Computed values

According to r²SCAN, the (01-15) surface of GaAlAsP (R3m) (remark: may be polar) has an E_surf of 1.1 J/m^2.
At the r²SCAN level, Ce2Rh4Pt2B (111) (P4/mmm) shows an E_surf of 1.9 J/m^2.
According to r²SCAN, the (100) surface of MgB2O4 (C2/c) has an E_surf of 0.5 J/m^2.
According to r²SCAN, the (10-11) surface of LaRh3PtB (P6/mmm) has an E_surf of 1.8 J/m^2.
At the r²SCAN+rVV10 level, the (213) surface of chalcopyrite ZnGeSb2 (I-42d) (remark: may be polar) shows an E_surf of 0.8 J/m^2.
At the r²SCAN+rVV10 level, the (0001) surface of TlBiSe2 (R-3m) shows an E_surf of 0.3 J/m^2.
At the r²SCAN level, the (105) surface of CaMnFeGe2 (I-4m2) shows an E_surf of 1.1 J/m^2.
According to r²SCAN, LaCu3Ni4O12 (100) (Im-3) has an E_surf of 1.5 J/m^2.
According to r²SCAN, the (111) surface of Ta3Nb2B6 (Cmmm) has an E_surf of 3.0 J/m^2.
According to r²SCAN, ZrNiPb (111) (F-43m) (no spin) has an E_surf of 1.7 J/m^2.
At the r²SCAN level, the (031) surface of Li2Nd3In4 (Amm2) shows an E_surf of 1.0 J/m^2.
At the r²SCAN level, SrCuBi (0001) (P63/mmc) shows an E_surf of 0.8 J/m^2.